Simulation summary

Within HSE, CsFeF3 (Cmmm) is found to have a computed lowest direct bandgap of 4.18 eV. RbSnMoF6 (Imma) was studied in HSE, where its computed lowest direct bandgap equals 3.16 eV.